| Crystal | System | Method | Isotropic hyperfine interaction with the oxygen-17 nucleus [MHz] | Anisotropic ¹⁷O hyperfine coupling constant b (A∥ = a + 2b) [MHz] | ¹⁷O C_Q [MHz] | Atomic spin population (Voronoi partitioning) [electrons] |
|---|---|---|---|---|---|---|
| monoclinic HfO2 | Nb_Hf–Lu_Hf, charge +1, spin 1/2, about C1 symmetry, nucleus: O with 3 Hf at 2.03 to 2.16 Å, 2.74 Å from the atom with the most spin | DD-PBE0 on HSE06 geometries | -9.96 | -11.4 | -1.38 | 0.066 |